DFT results

Crystal  Symmetry  System  Method  Remark  CBM depth below vacuum [eV]
barium calcium cadmium arsenide BaCaCdAs2  Cmc21  (010) surface plane, 8.8 Å slab  HISS  -  1.58
S4 Se2 Sn3  P-1  2D sheet, 2L  LDA  -  5.53
SnPS3  R-3  sheet, 1 layer  r2SCAN+rVV10  -  4.04
Ca1 Cl1 N1 Sr1(11-20)  R3m  11.2 Å slab  r²SCAN  -  1.30
yttrium nickel bromide Y6NiBr10  P-1  (001) surface plane, 8.3 Å slab  MS-B86bl  -  3.01
ScOCl (scandium oxychloride)  -  iodine-on-chlorine substitution in a sheet, substitution level 1/8  r²SCAN  doubtful  3.83
GaAl4PAs4  Imm2  (100) surface, 4.0 Å film  LDA  -  3.72
B1 Ba1 F5(100)  Pmn21  5.0 Å slab  PBEsol+D3  -  1.08